Calculated properties

PBEsol gives cubic Pt2BeGa (#225) an electronic density of states near the Fermi level (within about 0.2 eV) of 0.463 states/eV per atom and an average electron speed at the Fermi level of 7.131 10⁵ m/s.

PBE+D3(BJ) gives hexagonal MoSSe (#187) (-0.8% equibiaxial strain in (0001)) a lowest Γ-point phonon frequency excluding acoustic modes (imaginary reported as negative) of 34.81 cm-1.

PET-OMAD-S (machine-learned potential) predicts that monoclinic Zr2V2WRe (#12) has an average volume per atom of 16.8 Å^3/atom.

SevenNet-l3i5 (machine-learned potential) predicts that AsB3O6 (C2) (remark: without LO-TO splitting) has a top zone-centre optical mode of 1408 cm-1.